crystal & case & method & remark & log10 uptake rate on Mo(110) minus log10 uptake rate on SiOCH at 250 °C \\
\hline
bare Mo(110) versus methylated amorphous SiO2 (a model of SiOCH), with 2.8 Si-CH3 and 1.4 OH per nm² & initial uptake of MoCl5 after the inhibitor 3-hexyne (100 Pa; a full layer wherever it stays), precursor at 10 Pa & transition-state theory on optB88-vdW//r2SCAN+rVV10 (no better than guessing on published processes) & r2SCAN+rVV10 missed its lab check on sticking probabilities; first steps on ideal surfaces, not a film's selectivity; one patch of a glass that a learned potential made; the slab may have a lower form; this approach missed its lab check on selectivity; uptake on Mo(110) is rough & 1.5 \\